Calculated properties

Cu1 Mg2 Pt9 (#123) / r²SCAN / R(450 nm) 63 % / R(550 nm) 67 % / R(633 nm) 71 % / R(650 nm) 72 %